Calculated properties

| formula | symmetry | theory | result |
|---|---|---|---|
| Ca6Au5As | Immm | DFT-r2SCAN | calcium 3d density of states at the Fermi energy per eV per calcium atom 0.39; gold 5d density of states at the Fermi energy per eV per gold atom 0.032; arsenic 4s density of states at the Fermi energy per eV per arsenic atom 0.016; arsenic 4p density of states at the Fermi energy per eV per arsenic atom 0.13 |
| K₄CaZn₃F₁₂ | Im3̄m | DFT-r2SCAN | electric field gradient (EFG) V_zz at potassium nuclei 1.06 ×10²¹ V/m²; quadrupole asymmetry parameter for potassium 0.00; absolute value of the nuclear quadrupole coupling constant of potassium 1.54 MHz; highest NQR transition frequency for K 0.772 MHz; electric field gradient (EFG) V_zz at calcium nuclei 0.00 ×10²¹ V/m²; electric field gradient (EFG) V_zz at zinc nuclei -3.27 ×10²¹ V/m² |
| BaSr₃Pd | Pc | r2SCAN+rVV10 | mean Bader effective charge Q_B of Ba 0.52 e; mean Bader effective charge Q_B of Sr 0.58 e; mean Bader effective charge Q_B of Pd -2.25 e |
| LiScNiSn | F4̄3m | DFT-r2SCAN | formation energy -0.6 eV atom⁻¹ |